Calculated properties

NdCaNaF₆ in P3 by r²SCAN → shear modulus 44 GPa, Young's modulus 113 GPa